Calculated properties

Cr_Bi in Aurivillius-phase strontium bismuth tantalate (space group #36) was studied in HSE, where its d_NN(Cr–O) at q = +3 equals 1.54 Å, its Cr displacement from the ideal lattice site, charge state +3 equals 0.94 Å, its d_NN(Cr–O) at q = 0 equals 1.85 Å, its Cr displacement from the ideal lattice site, charge state 0 equals 0.48 Å, its d_NN(Cr–O) at q = -1 equals 1.99 Å and its Cr displacement from the ideal lattice site, charge state -1 equals 0.94 Å.